- CsY2F7 (Cmmm), neutral fluorine vacancy (site 3 of 3), supercell size: 40 atoms: r2SCAN+D3(BJ) total spin moment m_s of the cell 1 Bohr magnetons, largest local spin magnetic moment μ_spin 0.069 Bohr magnetons
- ordered LiTa0.5Nb0.5O3 (R3), titanium at the tantalum position, site fraction 1/4: PBEsol+U total spin moment m_s of the cell 1 Bohr magnetons, largest local spin magnetic moment μ_spin 0.170 Bohr magnetons
- Ra2MnF6 (P-3m1), neutral hydrogen at an interstitial site, supercell size: 27 atoms: PBEsol total spin moment m_s of the cell 16 Bohr magnetons, largest local spin magnetic moment μ_spin 4.525 Bohr magnetons
- LiYW2O8 (P2/c), neutral tungsten on the yttrium site, supercell size: 48 atoms: r2SCAN+D3(BJ) total spin moment m_s of the cell 3 Bohr magnetons
- GeAl2O4 (Ama2), Cd substituting for Al, 1 in 12: r2SCAN+rVV10 total spin moment m_s of the cell 1 Bohr magnetons, largest local spin magnetic moment μ_spin 0.186 Bohr magnetons
- Cs2AgAuCl6 (I4/mmm), Se substituting for Cl (next to 1 Au), 1 in 18: r2SCAN total spin moment m_s of the cell 1.001 Bohr magnetons, largest local spin magnetic moment μ_spin 0.512 Bohr magnetons
- Sr2FeTaO6 (Fm-3m), neutral hydrogen at an interstitial site, supercell size: 30 atoms: r2SCAN (remark: not the ground state) total spin moment m_s of the cell 14 Bohr magnetons, largest local spin magnetic moment μ_spin 4.057 Bohr magnetons
- GaAl5P3As3 (Pm), neutral arsenic vacancy (site 1 of 3), supercell size: 24 atoms: mTASK (remark: doubtful) total spin moment m_s of the cell 0.996 Bohr magnetons
- HP2-SiS2 (P21/c), rhodium at the silicon position (site 3 of 3), site fraction 1/12: PBEsol total spin moment m_s of the cell 1 Bohr magnetons, largest local spin magnetic moment μ_spin 0.382 Bohr magnetons
- Ba2P7Br (P21/m), neutral phosphorus vacancy (site 3 of 5), supercell size: 40 atoms: vdW-DF2 total spin moment m_s of the cell 1 Bohr magnetons, largest local spin magnetic moment μ_spin 0.197 Bohr magnetons
- alpha-cristobalite BeF2 (P41212), neutral fluorine vacancy, supercell size: 48 atoms: r2SCAN total spin moment m_s of the cell 1 Bohr magnetons, largest local spin magnetic moment μ_spin 0.067 Bohr magnetons
- Ba2NH (R3m), carbon at the nitrogen position, site fraction 1/7: PBEsol+SOC total spin moment m_s of the cell 0.990 Bohr magnetons, largest local spin magnetic moment μ_spin 0.315 Bohr magnetons, largest absolute orbital contribution to an atom's magnetic moment 0.001 Bohr magnetons
- CdAl4P4Se (R3m), neutral aluminum on the phosphorus site (site 1 of 4), supercell size: 40 atoms: r2SCAN (remark: doubtful) total spin moment m_s of the cell 0.222 Bohr magnetons, largest local spin magnetic moment μ_spin 0.042 Bohr magnetons
- 1T-VSe2 (P-3m1), In substituting for V, 1 in 9: rMS-RPBEl (remark: doubtful) total spin moment m_s of the cell 8.175 Bohr magnetons, largest local spin magnetic moment μ_spin 1.687 Bohr magnetons
- BiFeO3 (R-3), antimony at the bismuth position, site fraction 1/8: PBEsol total spin moment m_s of the cell 0.000 Bohr magnetons, largest local spin magnetic moment μ_spin 3.676 Bohr magnetons
- K2Te5 (C2/m), antimony at the tellurium position (4-fold site), site fraction 1/20: MS0 (remark: doubtful: the moment doesn't fit the electron count, so bands are partly filled on this k-mesh) total spin moment m_s of the cell 0.750 Bohr magnetons, largest local spin magnetic moment μ_spin 0.064 Bohr magnetons
- double perovskite LiLa2SbO6, neutral lanthanum vacancy, supercell size: 40 atoms: r2SCAN total spin moment m_s of the cell 3 Bohr magnetons, largest local spin magnetic moment μ_spin 0.655 Bohr magnetons
- CdCN2 (R-3m), molybdenum at the cadmium position, site fraction 1/8: PBEsol total spin moment m_s of the cell 2.031 Bohr magnetons, largest local spin magnetic moment μ_spin 1.485 Bohr magnetons
- Sr2ScSbO6 (I4/m), neutral strontium vacancy, supercell size: 30 atoms: r2SCAN total spin moment m_s of the cell 2 Bohr magnetons, largest local spin magnetic moment μ_spin 0.179 Bohr magnetons
- SrMnTeO6 (P312), neutral native manganese interstitial, supercell size: 27 atoms: LDA (remark: doubtful: the moment doesn't fit the electron count, so bands are partly filled on this k-mesh) total spin moment m_s of the cell 14.89 Bohr magnetons, largest local spin magnetic moment μ_spin 3.815 Bohr magnetons
- Sr2CuO2Cl (R-3m), N substituting for O, 1 in 8: PBEsol total spin moment m_s of the cell 1 Bohr magnetons, largest local spin magnetic moment μ_spin 0.376 Bohr magnetons
- monoclinic ZnWO4, iron at the tungsten position, site fraction 1/4: PBEsol total spin moment m_s of the cell 2 Bohr magnetons, largest local spin magnetic moment μ_spin 1.461 Bohr magnetons
- ordered Mg0.5Zn1.5SnO4 (C2/m), neutral zinc vacancy (6-fold site), supercell size: 28 atoms: r2SCAN total spin moment m_s of the cell 2 Bohr magnetons, largest local spin magnetic moment μ_spin 0.239 Bohr magnetons
- Hf2TiSiC4 (P3m1), Nb substituting for Ti, 1 in 4: TM (remark: doubtful) total spin moment m_s of the cell 0.242 Bohr magnetons, largest local spin magnetic moment μ_spin 0.016 Bohr magnetons
- LiCa2ReO6 (C2/m), neutral lithium vacancy, supercell size: 40 atoms: MVS total spin moment m_s of the cell 0.979 Bohr magnetons, largest local spin magnetic moment μ_spin 0.062 Bohr magnetons
- HfTiFe2Ir2Ga2 (P-4m2), Sn substituting for Ga (site 1 of 2), 1 in 8: HSE06 total spin moment m_s of the cell 1 Bohr magnetons, largest local spin magnetic moment μ_spin 0.741 Bohr magnetons
- Cu3V2O8 (P21/c), Si substituting for V, 1 in 4: r2SCAN (remark: not the ground state) total spin moment m_s of the cell 5 Bohr magnetons, largest local spin magnetic moment μ_spin 0.663 Bohr magnetons
- Föppl-structure LiO, chromium at the lithium position (site 1 of 2), site fraction 1/36: PBEsol+SOC total spin moment m_s of the cell 3.001 Bohr magnetons, largest local spin magnetic moment μ_spin 1.387 Bohr magnetons, largest absolute orbital contribution to an atom's magnetic moment 0.013 Bohr magnetons
- SrPbTi2O6 (P-1), neutral lithium at an interstitial site, supercell size: 40 atoms: WC (remark: doubtful) total spin moment m_s of the cell 0.085 Bohr magnetons, largest local spin magnetic moment μ_spin 0.013 Bohr magnetons
- Ti7V3Si6 (P-62m), niobium at the vanadium position, site fraction 1/6: PBEsol (remark: doubtful) total spin moment m_s of the cell 1.612 Bohr magnetons
- ordered MoS0.5Se1.5 (Pmm2), iron at the molybdenum position (site 3 of 4), site fraction 1/8: rVV10 total spin moment m_s of the cell 2 Bohr magnetons, largest local spin magnetic moment μ_spin 1.938 Bohr magnetons
- spinel Ni2GeO4, cobalt at the germanium position, site fraction 1/8: r2SCAN (remark: doubtful: the run may have ended in a false, metastable or unconverged electronic or spin state) total spin moment m_s of the cell 33 Bohr magnetons, largest local spin magnetic moment μ_spin 2.161 Bohr magnetons